Simulation summary

formula, symmetry, functional, result
Cu14ZnGa, Amm2, r2SCAN, number of electrons in occupied 4p states per Ga atom 3.1; Ga 4p-band center vs. E_F (occupied states) -4.30 eV
Nb2V3W, R-3m, r2SCAN, number of electrons in occupied 4d states per Nb atom 4.2; Nb 4d-band center vs. E_F (occupied states) -1.57 eV; number of electrons in occupied 3d states per V atom 3.9; V 3d-band center vs. E_F (occupied states) -1.32 eV; number of electrons in occupied 5d states per W atom 5.1; W 5d-band center vs. E_F (occupied states) -2.09 eV
As7Co12Sc2, P-6, r2SCAN, number of electrons in occupied 4p states per As atom 3.8; As 4p-band center vs. E_F (occupied states) -5.24 eV
B5Er3O12, Pmna, r2SCAN, number of electrons in occupied 5d states per Er atom 1.2; mean energy of the filled erbium 5d states measured from the valence band edge -3.15 eV; number of electrons in occupied 2p states per B atom 1.0; mean energy of the filled boron 2p states measured from the valence band edge -5.43 eV; number of electrons in occupied 2p states per O atom 4.9; mean energy of the filled oxygen 2p states measured from the valence band edge -3.09 eV
Au5GaIn2, P1, r2SCAN, number of electrons in occupied 5d states per Au atom 9.7; Au 5d-band center vs. E_F (occupied states) -4.70 eV; number of electrons in occupied 5s states per In atom 1.3; In 5s-band center vs. E_F (occupied states) -5.43 eV; number of electrons in occupied 5p states per In atom 2.1; In 5p-band center vs. E_F (occupied states) -4.05 eV
CaAc2PtO6, P21/c, r2SCAN, number of electrons in occupied 2p states per O atom 4.9; mean energy of the filled oxygen 2p states measured from the valence band edge -2.73 eV
AuSiTe, C2/m, r²SCAN+rVV10, number of electrons in occupied 5p states per Te atom 4.2; Te 5p-band center vs. E_F (occupied states) -3.34 eV
MoGaGe, Fdd2, r2SCAN, number of electrons in occupied 4s states per Ge atom 1.2; Ge 4s-band center vs. E_F (occupied states) -9.00 eV; number of electrons in occupied 4p states per Ge atom 2.6; Ge 4p-band center vs. E_F (occupied states) -4.15 eV
Y5SbS4, Immm, r2SCAN, number of electrons in occupied 4d states per Y atom 2.1; number of electrons in occupied 5s states per Sb atom 1.4; Sb 5s-band center vs. E_F (occupied states) -10.26 eV; number of electrons in occupied 5p states per Sb atom 3.8; Sb 5p-band center vs. E_F (occupied states) -3.21 eV; number of electrons in occupied 3p states per S atom 4.7
CH4MoN2O4, P2/c, r²SCAN+rVV10, number of electrons in occupied 4d states per Mo atom 3.4; mean energy of the filled molybdenum 4d states measured from the valence band edge -4.03 eV; number of electrons in occupied 2p states per C atom 1.6; mean energy of the filled carbon 2p states measured from the valence band edge -6.15 eV; number of electrons in occupied 2p states per O atom 4.7; mean energy of the filled oxygen 2p states measured from the valence band edge -2.59 eV
CaIr2O12Sr7, R32, r2SCAN, number of electrons in occupied 5d states per Ir atom 6.8; mean energy of the filled iridium 5d states measured from the valence band edge -3.57 eV; number of electrons in occupied 2p states per O atom 5.2; mean energy of the filled oxygen 2p states measured from the valence band edge -3.34 eV
BCuSe2, C2/m, r2SCAN, number of electrons in occupied 3d states per Cu atom 9.6; Cu 3d-band center vs. E_F (occupied states) -2.76 eV; number of electrons in occupied 2p states per B atom 2.3; number of electrons in occupied 4p states per Se atom 4.4; Se 4p-band center vs. E_F (occupied states) -3.62 eV
VRh4Pt2, C2/m, r2SCAN, number of electrons in occupied 3d states per V atom 3.7; V 3d-band center vs. E_F (occupied states) -2.39 eV; number of electrons in occupied 4d states per Rh atom 8.2; Rh 4d-band center vs. E_F (occupied states) -2.95 eV; number of electrons in occupied 5d states per Pt atom 8.8; Pt 5d-band center vs. E_F (occupied states) -4.15 eV
Ca2CuZn6, P-3m1, r2SCAN, number of electrons in occupied 3d states per Cu atom 9.8; Cu 3d-band center vs. E_F (occupied states) -3.07 eV; number of electrons in occupied 3d states per Zn atom 10; Zn 3d-band center vs. E_F (occupied states) -7.50 eV
Cu2Y2Zn, Immm, r2SCAN, number of electrons in occupied 4d states per Y atom 2.3; Y 4d-band center vs. E_F (occupied states) -1.97 eV; number of electrons in occupied 3d states per Cu atom 9.7; Cu 3d-band center vs. E_F (occupied states) -3.41 eV; number of electrons in occupied 3d states per Zn atom 9.9; Zn 3d-band center vs. E_F (occupied states) -7.18 eV
NH4VO2(SO4)·3H2O, P21, r²SCAN+rVV10, number of electrons in occupied 2p states per N atom 4.2; mean energy of the filled nitrogen 2p states measured from the valence band edge -6.27 eV; number of electrons in occupied 1s states per H atom 0.4; mean energy of the filled hydrogen 1s states measured from the valence band edge -6.51 eV; number of electrons in occupied 3d states per V atom 2.9; mean energy of the filled vanadium 3d states measured from the valence band edge -2.64 eV
AgBa3Pd2, R-3c, r2SCAN, number of electrons in occupied 5p states per Ba atom 6.0; Ba 5p-band center vs. E_F (occupied states) -14.32 eV; number of electrons in occupied 4d states per Pd atom 9.6; Pd 4d-band center vs. E_F (occupied states) -2.77 eV; number of electrons in occupied 4d states per Ag atom 9.9; Ag 4d-band center vs. E_F (occupied states) -5.18 eV
HfRh, Immm, r2SCAN, number of electrons in occupied 5d states per Hf atom 2.9; Hf 5d-band center vs. E_F (occupied states) -2.80 eV; number of electrons in occupied 4d states per Rh atom 8.3; Rh 4d-band center vs. E_F (occupied states) -3.14 eV
C14H10CuN2O8, P-1, r²SCAN+rVV10, number of electrons in occupied 2p states per N atom 3.2; mean energy of the filled nitrogen 2p states measured from the valence band edge -7.26 eV; number of electrons in occupied 1s states per H atom 0.6; mean energy of the filled hydrogen 1s states measured from the valence band edge -7.04 eV; number of electrons in occupied 3d states per Cu atom 9.3; mean energy of the filled copper 3d states measured from the valence band edge -2.11 eV
AgGa4IrSc2, Amm2, r2SCAN, number of electrons in occupied 3d states per Sc atom 1.8; Sc 3d-band center vs. E_F (occupied states) -1.96 eV; number of electrons in occupied 5d states per Ir atom 8.1; Ir 5d-band center vs. E_F (occupied states) -2.76 eV; number of electrons in occupied 4d states per Ag atom 9.6; Ag 4d-band center vs. E_F (occupied states) -5.95 eV
Br7Ca2Rb3, I4/mmm, r²SCAN+rVV10, number of electrons in occupied 4p states per Rb atom 6.0; mean energy of the filled rubidium 4p states measured from the valence band edge -9.37 eV; number of electrons in occupied 4p states per Br atom 5.8; mean energy of the filled bromine 4p states measured from the valence band edge -1.08 eV
Au4Zn3, Im-3m, r2SCAN, number of electrons in occupied 5d states per Au atom 9.8; Au 5d-band center vs. E_F (occupied states) -4.76 eV; number of electrons in occupied 3d states per Zn atom 10; Zn 3d-band center vs. E_F (occupied states) -7.84 eV
Sb3TeS6, P21/m, r²SCAN+rVV10, number of electrons in occupied 3p states per S atom 4.6; S 3p-band center vs. E_F (occupied states) -3.80 eV
EuRhSi3, I4mm, r2SCAN, number of electrons in occupied 3p states per Si atom 2.6; Si 3p-band center vs. E_F (occupied states) -3.76 eV